DFT results

K₂VPN₄ (space group I4̄) by r²SCAN -> nearest neighbours (P–N) 1.63 Å, nearest neighbours (V–N) 1.79 Å, nearest neighbours (K–N) 2.91 Å
YCo₄Si₆ (space group I4̄2m) by r²SCAN -> nearest neighbours (Co–Si) 2.18 Å, nearest neighbours (Y–Co) 2.89 Å
SrCu₃O₄ (space group Pm3̄n) by r2SCAN+U -> nearest neighbours (Cu–O) 2.01 Å, nearest neighbours (Sr–O) 2.46 Å
PtAg₆Au₈ (space group R3̄) by r²SCAN -> nearest neighbours (Ag–Ag) 2.77 Å, nearest neighbours (Au–Au) 2.77 Å, nearest neighbours (Pt–Ag) 2.84 Å